crystal & symmetry & system & theory & result \\
\hline
Ti3Si3N8 & No. 174 & - & DFT-PBE & formation energy -1.10 eV/atom \\
Mg2Al5 & I4/mmm & +2.4% uniaxial strain along [110] & PET-OMAD-S (machine-learned potential) & strain-induced change in total energy 1.799 meV/atom; uniaxial stress (tension positive) 1.366 GPa \\